{"formula": "HfTaTc₂", "sg": "No. 225", "xc": "DFT-r2SCAN", "⟨V_Bader⟩(Hf) [Å³]": 12.7, "⟨V_Bader⟩(Ta) [Å³]": 14.7, "⟨V_Bader⟩(Tc) [Å³]": 19.3}
{"formula": "NaLiB₄O₇", "sg": "No. 43", "xc": "r2SCAN shifted to the HSE06 gap", "long-wavelength refractive index": 1.57, "ε∞": 2.47, "n(589 nm)": 1.58, "static electronic birefringence": 0.047, "birefringence at 589 nm": 0.048, "Abbe number Vd": 90}